Q: What does PET-OMAD-S (machine-learned potential) give for ScYO$_{3}$ (space group #12) (external pressure of 12 GPa)?
A: The volume per atom is 11.3 Å3/atom.